First-principles data

[GGA-PBEsol] Os2Hg2O7 (Fd-3m): theoretical bandgap = 0.00 eV